Calculated properties

## PaHIBr in R3m
r²SCAN+rVV10 results
absorption of a small sphere in water (400 to 700 nm): 3.4 μm²/μm³
absorption of a small sphere in water (700 to 1350 nm): 12 μm²/μm³

## Ti8Ni3Pd in P4/mmm
r2SCAN results
absorption of a small sphere in water (400 to 700 nm): 15 μm²/μm³
absorption of a small sphere in water (700 to 1350 nm): 4.0 μm²/μm³

## HfTi2NbN4 in P2/m
r2SCAN results
absorption of a small sphere in water (400 to 700 nm): 48 μm²/μm³
absorption of a small sphere in water (700 to 1350 nm): 1.5 μm²/μm³

## SrYIn2 in P4/mmm
r2SCAN results
absorption of a small sphere in water (400 to 700 nm): 18 μm²/μm³
absorption of a small sphere in water (700 to 1350 nm): 5.9 μm²/μm³